Simulation summary

We ran r²SCAN+rVV10 on silicon oxide phosphate (Si5O(PO4)6) [R-3] and found that its density is 2.82 g/cm³, its energy above competing phases is -4 meV/atom and its cohesive energy is 5.88 eV/atom.